DFT results

1. AgMgSnSe₄ [Imma, orthorhombic]: r2SCAN+rVV10 interband ε2 (3 eV) 4.7, interband ε2 (5 eV) 7.9
2. Ca₃Pt₂Sn₇ [Cmmm, orthorhombic]: DFT-r2SCAN interband ε2 (0.5 eV) 68, interband ε2 (0.75 eV) 38, interband ε2 (1 eV) 29, interband ε2 (1.25 eV) 27, interband ε2 (1.5 eV) 26, interband ε2 (2 eV) 17
3. Y₂PdGa₆ [P3̄m1, trigonal]: DFT-r2SCAN interband ε2 (3 eV) 14, interband ε2 (5 eV) 8.3
4. ZrMnRh₂ [Fm3̄m, cubic]: DFT-r2SCAN interband ε2 (0.5 eV) 51, interband ε2 (0.75 eV) 43, interband ε2 (1 eV) 36, interband ε2 (1.25 eV) 35, interband ε2 (1.5 eV) 23, interband ε2 (2 eV) 17
5. Ti6CN [P-31c]: DFT-r2SCAN interband ε2 (0.5 eV) 65, interband ε2 (0.75 eV) 46, interband ε2 (1 eV) 27, interband ε2 (1.25 eV) 29, interband ε2 (1.5 eV) 26, interband ε2 (2 eV) 21
6. Hf2NiRhCu2Al2 [P-4m2]: DFT-r2SCAN interband ε2 (3 eV) 14, interband ε2 (5 eV) 14
7. NiPd₄Au [Pmmm, orthorhombic]: DFT-r2SCAN interband ε2 (0.5 eV) 82, interband ε2 (0.75 eV) 67, interband ε2 (1 eV) 47, interband ε2 (1.25 eV) 32, interband ε2 (1.5 eV) 26, interband ε2 (2 eV) 19
8. Y₃Ga₃AlGe₂ [P6̄2m, hexagonal]: DFT-r2SCAN interband ε2 (3 eV) 27, interband ε2 (5 eV) 6.2
9. CaZrAs2 [R-3m]: DFT-r2SCAN interband ε2 (0.5 eV) 1.4, interband ε2 (0.75 eV) 0.46, interband ε2 (1 eV) 10, interband ε2 (1.25 eV) 23, interband ε2 (1.5 eV) 20, interband ε2 (2 eV) 14
10. Mg₂Ir₃Si [Cmmm, orthorhombic]: DFT-r2SCAN interband ε2 (0.5 eV) 34, interband ε2 (0.75 eV) 20, interband ε2 (1 eV) 14, interband ε2 (1.25 eV) 17, interband ε2 (1.5 eV) 15, interband ε2 (2 eV) 15
11. TiAu6Al2 [Fmmm]: DFT-r2SCAN interband ε2 (3 eV) 17, interband ε2 (5 eV) 7.6
12. Ba₂InGa₃Ge₄ [P4̄m2, tetragonal]: DFT-r2SCAN interband ε2 (3 eV) 20, interband ε2 (5 eV) 6.2
13. VIr₄Ga₃ [I4/mmm, tetragonal]: DFT-r2SCAN interband ε2 (3 eV) 20, interband ε2 (5 eV) 8.7
14. Sr2CuAs2 [C2/m]: r2SCAN+rVV10 interband ε2 (0.5 eV) 0.27, interband ε2 (0.75 eV) 0.95, interband ε2 (1 eV) 1.9, interband ε2 (1.25 eV) 3.0, interband ε2 (1.5 eV) 4.4, interband ε2 (2 eV) 13
15. Ba₂Ag₄ZnIn₃ [P4̄m2, tetragonal]: DFT-r2SCAN interband ε2 (0.5 eV) 57, interband ε2 (0.75 eV) 41, interband ε2 (1 eV) 34, interband ε2 (1.25 eV) 31, interband ε2 (1.5 eV) 26, interband ε2 (2 eV) 14
16. HfZrCSb [P-6m2]: DFT-r2SCAN interband ε2 (0.5 eV) 36, interband ε2 (0.75 eV) 34, interband ε2 (1 eV) 27, interband ε2 (1.25 eV) 24, interband ε2 (1.5 eV) 23, interband ε2 (2 eV) 18